Ga3LaRh (I4mm, no. 107) / DFT (PBEsol) / density of states within about 0.2 eV of the Fermi level: 0.598 states/eV per atom / shear modulus (Hill average): 30.36 GPa / Young's modulus (Hill average): 82.31 GPa / elastic constant C11: 132.1 GPa / elastic constant C12: 58.38 GPa / elastic constant C13: 85.65 GPa